formula	symmetry	case	theory	remark	principal ¹⁷O hyperfine value (smallest in size) [MHz]	principal ¹⁷O hyperfine value (middle in size) [MHz]	principal ¹⁷O hyperfine value (largest in size) [MHz]	core-polarization part of the isotropic ¹⁷O hyperfine coupling [MHz]
quartz (SiO<sub>2</sub>)	P3<sub>2</sub>21	complex formed by C on the O site and P on the Si site, charge 0, spin 1/2, about C1 symmetry, nucleus: O with 2 Si at 1.60 to 1.62 Å, 2.77 Å from the atom with the most spin	HSE06 hybrid DFT	-	-1.08	-1.46	-4.11	0.40
monoclinic HfO<sub>2</sub>	-	Cr on the Hf site, charge -1, spin 3/2, about C1 symmetry, nucleus: O with 1 Cr at 1.92 Å and 2 Hf at 2.02 to 2.11 Å, 1.92 Å from the atom with the most spin	HSE06 hybrid DFT	-	1.68	1.76	7.20	0.22
α-Al<sub>2</sub>O<sub>3</sub>	R-3c	complex formed by an O vacancy and a H interstitial defect, charge 0, spin 1/2, about C1 symmetry, nucleus: O with 4 Al at 1.80 to 2.02 Å, 2.02 Å from the atom with the most spin	HSE06 hybrid DFT	this charge is never the stable one	-119	-120	-152	6.66
ordered Hf<sub>0.5</sub>Zr<sub>0.5</sub>O<sub>2</sub>	Pc	Ti on the Hf site, polar orthorhombic phase, Hf and Zr in alternate (001) planes, charge +2, spin 1, about C1 symmetry, nucleus: O with 2 Zr at 2.02 to 2.26 Å and 1 Hf at 2.12 Å, 2.68 Å from the atom with the most spin	HSE06 hybrid DFT	a lower, rearranged state exists	0.72	-0.78	-12.8	4.01